[r²SCAN] orthorhombic Zr3Pt3In2Al (Amm2): volume per atom = 19.0 Å3/atom
[r²SCAN] rhombohedral AmCm3Zr4O14 (R-3m): calculated E_gap = 0.89 eV
[r2SCAN+U] tetragonal Sr2CrF6 (P4_2/mnm): chromium 3d occupation number per atom = 4.3, mean energy of the filled chromium 3d states measured from the valence band edge = -1.79 eV, fluorine 2p occupation number per atom = 5.8, mean energy of the filled fluorine 2p states measured from the valence band edge = -5.92 eV
[r²SCAN] monoclinic Na2Cu2Se3 (C2/m): ρλ along the worst axis = 76.0 ×10⁻¹⁶ Ω m²
[HSE] tetragonal Rb3SeF7 (P4/mbm): calculated minimum vertical gap between the valence and conduction bands = 5.87 eV, calculated E_gap with SO coupling = 5.67 eV
[r2SCAN+rVV10] orthorhombic RbCuZrTe2S (Cmcm): copper 3d density of states at the Fermi energy per eV per copper atom = 0.014, zirconium 4d density of states at the Fermi energy per eV per zirconium atom = 0.079, tellurium 5s density of states at the Fermi energy per eV per tellurium atom = 0.00, tellurium 5p density of states at the Fermi energy per eV per tellurium atom = 0.020, sulfur 3p density of states at the Fermi energy per eV per sulfur atom = 0.012
[r²SCAN] Sr2Au5Sn2 (C2/m): B0 = 57 GPa
[r²SCAN] hexagonal TbNi4B (P6/mmm): B-site Vzz = -0.55 ×10²¹ V/m², asymmetry parameter η of the B EFG tensor = 0.00, B NQCC (absolute value) = 0.543 MHz, highest B NQR frequency = 0.271 MHz